crystal  symmetry  method  formation energy [eV per atom]
Fe5 Ir1 Ni6  Immm  DFT-r2SCAN  -0.11
Mn1 Sb4  C2/m  r2SCAN+rVV10  0.00
LaFe2SiP  I4mm  DFT-r2SCAN  -0.69
cubic Laves phase LuCo2  -  DFT-r2SCAN  -0.20
Hf3 N8 Nb1 Sc3  R-3m  DFT-r2SCAN  -1.89
RbBaSbSe4  P21/m  r2SCAN+rVV10  -1.17
C14H10Cl3NO4  C2  r2SCAN+rVV10  -0.33
Au4 Ca1 Sr1  Immm  DFT-r2SCAN  -0.76